revTPSS predicts that SnGe2Si (Cm, #8) (ordered R3m structure with 75% unlike-atom pairs) (remark: doubtful: it includes the strain energy of another functional's geometry) has a relative energy vs. the Cm ordering with 62% heteroatomic pairs of 33.09 meV per atom.